DFT results

| Compound | Symmetry | System | Theory | Remark | Defect formation energy [eV] |
|---|---|---|---|---|---|
| Ca2Ni3CuGa4 | P-4m2, #115 | neutral Ni_Ga (site 3 of 3), 30-atom supercell, elemental reference states | r2SCAN | - | 1.22 |
| Al6PAs5 | P-4m2 | neutral Al vacancy (site 3 of 3), 48-atom cell, from the pure elements | HSE06 | doubtful: it includes the strain energy of another functional's geometry | 4.06 |
| K2VFCl4 | P4/mmm, #123 | neutral Va_K, 32-atom supercell, elemental reference states | vdW-DF-cx | doubtful: it includes the strain energy of another functional's geometry | 4.08 |
| Hf5NbN6 | R32 | neutral Hf-on-Nb antisite, 48-atom cell, from the pure elements | r2SCAN | - | -1.17 |
| SnPt3Se8 | C2/m, #12 | neutral F_i, 24-atom supercell, elemental reference states | vdW-DF-cx | doubtful: it includes the strain energy of another functional's geometry | -1.10 |
| Sr2Zn3Ga4Si | P-4m2 | neutral Ga vacancy (site 1 of 3), 30-atom cell, from the pure elements | r²SCAN+rVV10 | - | 1.34 |
| Sr2Zn3InAl4 | P-4m2, #115 | neutral In_Al (site 2 of 3), 30-atom supercell, elemental reference states | PBEsol | - | -0.04 |
| Pd2AuIn | P4/mmm, #123 | neutral H_i, 32-atom supercell, elemental reference states | rev-vdW-DF2 | doubtful: it includes the strain energy of another functional's geometry | 0.36 |